Computed values

Q: What does MACE-MPA-0 (machine-learned potential) give for a 2D form of WNbTe3S?
A: The mixing energy relative to isostructural NbWS4 and NbWTe4 sheets is 25.28 meV atom⁻¹.

Q: What does DFT (PBE) give for a substitutional aluminum impurity at the cadmium site (Al_Cd) (site 2 of 3) in trigonal ordered Cd0.75Hg0.25S0.75Se0.25 (P3m1) (1 out of 12)?
A: The theoretical HOMO-LUMO gap is 0.000 eV.

Task: estimate the r2SCAN meta-GGA result for a (111)-oriented Cu3Au-type Pt3Mn surface (8.9 Å slab).
Answer: magnetic moment per atom 1.2 μB per atom

Q: What does RPBE give for a (010)-oriented orthorhombic NbTiSi4 surface (Amm2) (7.0 Å slab)?
A: The theoretical band gap Eg is 0.0 eV.

Q: What does DFT (PBEsol) give for a (110)-oriented cubic AlMn2Ta surface (Fm-3m) (8.4 Å slab)?
A: The near-Fermi-level density of states (DOS, window half-width ≈ 0.2 eV) is 0.932 states/eV per atom, the spin polarisation near the Fermi level is -37.29 % and the highest spin magnetic moment among all atomic sites is 2.247 μ_B.

Task: estimate the DFT (PBEsol) result for monoclinic La4N3HF2 (Pm) (remark: doubtful: the cell and its end members may not have kept one structure).
Answer: ΔH_mix relative to La4N3F3 (P2/m) and La4N3H3 (P2/m) -0.368 meV atom⁻¹

Task: estimate the DFT (PBEsol) result for the (11-20) surface of AgCoO2 (R-3m) (8.5 Å film) (remark: doubtful: the gap is so narrow that the bands may be crossed or inverted).
Answer: theoretical band gap Eg 0.0 eV

Task: estimate the DFT (PBE) result for a neutral Nb-on-Ti antisite in TiNbCo4 (F-43m) (24-atom cell, from the pure elements).
Answer: formation enthalpy 0.5 eV